First-principles data

When MgCoO2 (P4/mmm) is calculated with r2SCAN+U, the formation enthalpy is -2.15 eV/atom.
We ran DFT-r2SCAN on IrGe2 (Fm-3m) and found that its net magnetic moment μ is 0.00 μB per atom.
We ran DFT-HSE06 on Zn3MnS4 (P3m1) and found that its volume per atom is 20.6 Å³ per atom.
We ran DFT-r2SCAN on YSb3Te6 (R3m) and found that its net magnetic moment μ is 0.00 μB per atom.
When Cs4AsH (C2/c) is calculated with DD-r2SCANH with spin-orbit coupling, the calculated electronic band gap is 1.17 eV.
When MnRhSi (Pnma) is calculated with DFT-r2SCAN, the bulk elastic modulus is 155 GPa.
We ran AFQMC on cohesion (with the RPA's size correction) on magnesium nitride chloride (R-3m) and found that its AFQMC cohesive energy is 3.749 eV/atom and its proportion of the cohesion energy arising from correlation effects is 38 %.
When CaZrAs2 (R-3m) is calculated with DFT-r2SCAN, the volume per atom is 23.1 Å³ per atom.
When K2Pb2O3 (I213) is calculated with r2SCAN+rVV10, the formation enthalpy is -1.45 eV/atom.
When NaSCN (Pnma) is calculated with DFT-HSE06, the calculated smallest valence-to-conduction band separation at the same k-point is 5.46 eV.
When La4Mg3Ni2 (P2/m) is calculated with DFT-r2SCAN, the bulk elastic modulus is 37 GPa.
We ran DFT-r2SCAN on the (112) facet of TiPdSi (Pnma) and found that its workfunction is 4.53 eV.
When Ba2NiWO6 (Fm-3m) is calculated with DFT-r2SCAN, the bulk elastic modulus is 145 GPa.
When the (001) facet of barium metasilicate (P-1) is calculated with DFT-r2SCAN, the E_surf is 0.37 J/m2.
We ran DFT-r2SCAN on GdBiO3 (R-3) and found that its G-modulus is 36 GPa and its modulus of elasticity is 94 GPa.
When CaB2C6 (Fmm2) is calculated with DFT-HSE06, the formation enthalpy is -0.17 eV/atom.
When Y3Rh4Ge13 (Pm-3n) is calculated with DFT-r2SCAN, the formation enthalpy is -0.52 eV/atom.
When CsTa(PO4)2 (C2/m) is calculated with DFT-HSE06, the calculated smallest valence-to-conduction band separation at the same k-point is 5.21 eV.
When SrZrF6 (Cmme) is calculated with diffusion Monte Carlo on cohesion (with LDA's fixed nodes, against r2SCAN), the change in cohesive energy on going from DFT to diffusion QMC is 0.03 eV/atom.
We ran DFT-r2SCAN on ErPtSi (Pnma) and found that its volume per atom is 18.1 Å³ per atom.
When the (22-1) facet of Rb3BAs2 (C2/c) is calculated with DFT-r2SCAN, the E_surf is 0.23 J/m2.
When K3AlO3 (C2/m) is calculated with DFT-HSE06, the calculated smallest valence-to-conduction band separation at the same k-point is 4.62 eV.
When the (110) surface of B2 MnNi (Pm-3m) is calculated with DFT-r2SCAN, the workfunction is 4.59 eV.
We ran DFT-r2SCAN on Y2ZrN3 (P-3m1) and found that its volumetric mass density is 6.33 g/cm³, its E_compound − E_competing phases is 6 meV per atom and its DOS at the Fermi level is 0.18 per eV per atom.